At the PBE level, Ga4AlSb5 (space group Imm2) shows a shear modulus (Hill average) of 28.77 GPa, a Young's modulus (Hill average) of 71.27 GPa, a Poisson's ratio (Hill average) of 0.239, a Vickers hardness (empirical estimate) of 4.344 GPa, a longitudinal speed of sound in a polycrystal of 4.073 km/s and a transverse speed of sound in a polycrystal of 2.386 km/s.